First-principles data

beta-N$_4$Si$_3$, vacancy-magnesium pair (V$_\text{N}$–Mg$_\text{Si}$), charge -2, spin 1/2, on the N site with 3 Si at a mean 1.73 Å, about Cs symmetry, nucleus: N with 3 Si at 1.72 to 1.78 Å, 1.78 Å from the atom with the most spin / HSE06 / ¹⁴N A-tensor eigenvalue of smallest magnitude: 7.28 MHz / ¹⁴N HFC principal value A$_{ii}$ (second largest in magnitude): 7.35 MHz / principal ¹⁴N hyperfine coupling constant of largest magnitude: 9.18 MHz / core-polarization contribution to the ¹⁴N isotropic hyperfine coupling constant: -0.30 MHz
wurtzite GaN, gallium-site platinum, charge 0, spin 3/2, about C3v symmetry, nucleus: N with 3 Ga at 1.93 to 1.94 Å and 1 Pt at 2.10 Å, 2.1 Å from the atom with the most spin, mean of 4 alike / HSE06 / ¹⁴N A-tensor eigenvalue of smallest magnitude: 7.01 MHz / ¹⁴N HFC principal value A$_{ii}$ (second largest in magnitude): 7.33 MHz / principal ¹⁴N hyperfine coupling constant of largest magnitude: 16.9 MHz / core-polarization contribution to the ¹⁴N isotropic hyperfine coupling constant: -4.70 MHz